Calculated properties

Task: estimate the r2SCAN+U result for RbSr2Cr2F11 (space group I4/mmm, #139).
Answer: ΔE to next VB (same spin) 0.00 eV

Q: What does r²SCAN give for Nb-1212 (Sr2GdCu2NbO8) (space group I4/mcm, #140)?
A: The ΔE to next VB (same spin) is 0.01 eV.

Task: estimate the r²SCAN result for CuMgPdO4 (space group Imma, #74).
Answer: ΔE to next VB (same spin) 0.00 eV

Q: What does r2SCAN+U give for FePO4 (space group Cmcm)?
A: The ΔE to next VB (same spin) is 0.15 eV.